Calculated properties

Formula; Theory; Electron barrier from the lower sheet into the upper [eV]
PtTeS on PtS2; r²SCAN+rVV10 with HSE06 band edges; -0.919
monolayer PtSe2 stacked on monolayer MoSe2; r²SCAN+rVV10 with HSE06 band edges; -0.244
monolayer antimonene stacked on monolayer GaSe; r²SCAN+rVV10 with HSE06 band edges; -0.0382
monolayer GeBi2Te4 stacked on monolayer CdI2; r²SCAN+rVV10 with HSE06 band edges; -1.12